Zr3Si3N8 (R3), neutral Zr vacancy, 28-atom cell
functional: DFT (PBE)
remark: doubtful: the moment doesn't fit the electron count, so bands are partly filled on this k-mesh
net spin moment of the cell: 2.958 μB
largest spin moment on one atom: 0.671 μB

In3GaTe2Se2 (P3m1), P substituting for Se (next to 3 Ga), 1 in 8
functional: DFT-LDA
remark: doubtful
net spin moment of the cell: 0.215 μB
largest spin moment on one atom: 0.021 μB

CrSe$_2$ (chromium diselenide) (P6$_3$/mmc), neutral Cr vacancy (V$_\text{Cr}$), biaxial ε$_∥$ = +1% on (0001), 24 atoms/cell
functional: rev-vdW-DF2
remark: doubtful: the moment doesn't fit the electron count, so bands are partly filled on this k-mesh
net spin moment of the cell: 2.932 μB
largest spin moment on one atom: 1.049 μB

GaAlN2 (R3m), neutral N vacancy (next to 3 Al and 1 Ga), 28-atom cell
functional: DFT (PBEsol)
net spin moment of the cell: 0.926 μB
largest spin moment on one atom: 0.051 μB

NaYF$_4$ (sodium yttrium fluoride) (R$\bar{3}$m), O atom occupying a F lattice site (O$_\text{F}$) (10-fold site), O doping level: 25%
functional: DFT (PBEsol)
net spin moment of the cell: 1 μB
largest spin moment on one atom: 0.775 μB

HfSnS4 (P-3m1), V substituting for Sn, 1 in 4
functional: PBE+D3(BJ)
net spin moment of the cell: 1.045 μB
largest spin moment on one atom: 0.860 μB

ScInAl$_2$O$_6$ (scandium indium aluminum oxide) (R3), neutral In vacancy (V$_\text{In}$), 40-atom host supercell
functional: DFT (PBEsol)
net spin moment of the cell: 2.999 μB
largest spin moment on one atom: 0.406 μB

MnCr2S4 (I41/amd), Bi substituting for Mn, 1 in 4
functional: DFT-LDA
remark: doubtful: the moment doesn't fit the electron count, so bands are partly filled on this k-mesh
net spin moment of the cell: 9.641 μB
largest spin moment on one atom: 4.021 μB

anatase titania (I4$_1$/amd), N atom occupying an O lattice site (N$_\text{O}$), doped at 1 in 20, biaxially strained by +2.4% in the (001) plane
functional: DFT (PBE)
net spin moment of the cell: 1 μB
largest spin moment on one atom: 0.543 μB

ScInAl$_2$S$_6$ (scandium indium aluminum sulfide) (R3), Ge atom occupying an Al lattice site (Ge$_\text{Al}$) (site 1 of 2), substituted fraction x = 1/8
functional: DFT (PBEsol)
remark: doubtful
net spin moment of the cell: 0.240 μB
largest spin moment on one atom: 0.039 μB

CaHfNi10 (P6/mmm), Cd substituting for Ni (site 1 of 3), 10% Cd
functional: LAK
remark: doubtful
net spin moment of the cell: 3.344 μB

LuYO$_2$F$_2$ (R3m), S atom occupying a F lattice site (S$_\text{F}$) (next to 3 F, 1 Lu, 3 O and 3 Y), substituted fraction x = 1/8
functional: DFT (PBEsol)
net spin moment of the cell: 1 μB
largest spin moment on one atom: 0.427 μB

Pb$_2$SnTiO$_6$ (lead tin titanium oxide) (R3m), In atom occupying a Pb lattice site (In$_\text{Pb}$) (site 2 of 2), substituted fraction x = 1/6
functional: DFT (PBEsol)
remark: doubtful
net spin moment of the cell: 0.125 μB
largest spin moment on one atom: 0.050 μB

ScAlN$_2$ (scandium aluminum nitride) (P3m1), S atom occupying a N lattice site (S$_\text{N}$) (site 3 of 6), substituted fraction x = 1/18
functional: revPBE
net spin moment of the cell: 1 μB
largest spin moment on one atom: 0.144 μB

AgInS$_2$ (AIS) (P3m1), Ti atom occupying an In lattice site (Ti$_\text{In}$), substituted fraction x = 1/9
functional: hybrid DFT (HSE06)
net spin moment of the cell: 0.750 μB
largest spin moment on one atom: 0.514 μB

MgCdZnO$_3$ (magnesium cadmium zinc oxide) (Cm), Ni atom occupying a Zn lattice site (Ni$_\text{Zn}$), substituted fraction x = 1/6
functional: hybrid DFT (HSE06)
net spin moment of the cell: 2 μB
largest spin moment on one atom: 1.643 μB

Ba$_2$NaAgCu$_2$O$_4$ (P$\bar{1}$), neutral Ba vacancy (V$_\text{Ba}$), 30-atom host supercell
functional: DFT (PBE)
net spin moment of the cell: 2 μB
largest spin moment on one atom: 0.245 μB

monoclinic zirconium oxide (P2$_1$/c), Ta atom occupying a Zr lattice site (Ta$_\text{Zr}$), Ta doping level: 25%
functional: BLYP
remark: doubtful
net spin moment of the cell: 0.089 μB
largest spin moment on one atom: 0.042 μB

SOD-magnesia, neutral interstitial H atom (H$_\text{i}$), 24-atom host supercell
functional: DFT (PBE)
remark: doubtful
net spin moment of the cell: 0.156 μB
largest spin moment on one atom: 0.004 μB

In$_2$ScGaO$_6$ (indium scandium gallium oxide) (R3), Cd atom occupying a Ga lattice site (Cd$_\text{Ga}$), substituted fraction x = 1/4
functional: DFT-LDA
net spin moment of the cell: 1 μB
largest spin moment on one atom: 0.129 μB

MnFe$_2$Al intermetallic (Immm), Cd atom occupying an Al lattice site (Cd$_\text{Al}$), in-plane biaxial strain of +0.75%, (100) orientation (pseudocubic {110}), 1-in-8 substitution
functional: optB88-vdW
remark: doubtful
net spin moment of the cell: 0.355 μB
largest spin moment on one atom: 2.179 μB

MgVCrO4 (Imma), neutral Cr-on-V antisite, 28-atom cell
functional: DFT (PBEsol)
net spin moment of the cell: 3 μB
largest spin moment on one atom: 2.655 μB

Cu$_2$ZnHfS$_4$ (copper zinc hafnium sulfide) (I$\bar{4}$), neutral Cu on the Hf site (Cu$_\text{Hf}$), 32-atom host supercell
functional: DFT (PBEsol)
remark: doubtful
net spin moment of the cell: 0.243 μB
largest spin moment on one atom: 0.032 μB

InSe, Pb substituting for In in a sheet, 1 in 18
functional: PBE+D3
remark: doubtful
net spin moment of the cell: 0.500 μB
largest spin moment on one atom: 0.079 μB

Ga$_4$TeSe$_2$S (P3m1), P atom occupying a Se lattice site (P$_\text{Se}$) (site 1 of 2), substituted fraction x = 1/8
functional: PBE+D3(BJ)
remark: doubtful
net spin moment of the cell: 0.333 μB
largest spin moment on one atom: 0.032 μB

Cs2NaAlCl6 (Fm-3m), neutral H interstitial, 30-atom cell
functional: DFT (PBEsol)
net spin moment of the cell: 1 μB
largest spin moment on one atom: 0.206 μB

CuAlCr$_4$S$_8$ (copper aluminum chromium sulfide) (I$\bar{4}$m2), Cd atom occupying a Cr lattice site (Cd$_\text{Cr}$), substituted fraction x = 1/8
functional: r²SCAN+rVV10
net spin moment of the cell: 20 μB
largest spin moment on one atom: 2.766 μB

WMo$_3$S$_6$Se$_2$ (P3m1), neutral S vacancy (V$_\text{S}$) (site 4 of 6), 36-atom host supercell
functional: PBE+D3(BJ)
net spin moment of the cell: 0.090 μB
largest spin moment on one atom: 0.023 μB

WMoS$_4$ (tungsten molybdenum sulfide) (P$\bar{3}$m1), neutral native Mo interstitial (Mo$_\text{i}$), 48-atom host supercell
functional: DFT (PBE)
remark: doubtful: the moment doesn't fit the electron count, so bands are partly filled on this k-mesh
net spin moment of the cell: 0.771 μB
largest spin moment on one atom: 0.312 μB

CdZn$_2$S$_3$ (cadmium zinc sulfide) (P3m1), Sb atom occupying a Cd lattice site (Sb$_\text{Cd}$), substituted fraction x = 1/4
functional: DFT (r2SCAN)
net spin moment of the cell: 0.998 μB
largest spin moment on one atom: 0.252 μB

benitoite-type BaTiSi$_3$O$_9$, neutral interstitial H atom (H$_\text{i}$), 28-atom host supercell
functional: DFT-LDA
net spin moment of the cell: 1 μB
largest spin moment on one atom: 0.523 μB

GeSi5N8 (I-4), neutral Si vacancy (site 2 of 2), 28-atom cell
functional: DFT-LDA
net spin moment of the cell: 4 μB
largest spin moment on one atom: 0.661 μB